DFT results

Task: estimate the optB88-vdW//r2SCAN+rVV10 result for the reaction [C4H9S]* + Ru(tmm)(CO)3 → [C4H9S]Ru(tmm)(CO)2* + CO (Ru(tmm)(CO)3 = tricarbonyl(trimethylenemethane)ruthenium) at a full inhibitor layer of butanethiol (bound by BuSH → C4H9S* + ½ H2; 5.9 per nm²), less one molecule per cell, on pristine Mo(110) (1.54 nm² of surface per supercell) (remark: not checked against measurements; the separated products may be too high).
Answer: overall reaction energy, separated reactants to separated products 1.21 eV